First-principles data

When LaRuIrB2 [#119] (on the lattice of LaRuCoB2) is calculated with DFT-PBEsol, the out-of-plane (c-axis) ρλ product is 12.76 10⁻¹⁶ Ω m².
When Mg4AuCu [#97] is calculated with DFT-PBEsol, the out-of-plane (c-axis) ρλ product is 11.43 10⁻¹⁶ Ω m².
We ran DFT (r2SCAN) on LaPdIrGe2 [#119] (on the lattice of LaCoIrGe2) and found that its out-of-plane (c-axis) ρλ product is 17.45 10⁻¹⁶ Ω m².
We ran DFT-PBEsol on Zr2Al [#140] and found that its out-of-plane (c-axis) ρλ product is 9.233 10⁻¹⁶ Ω m².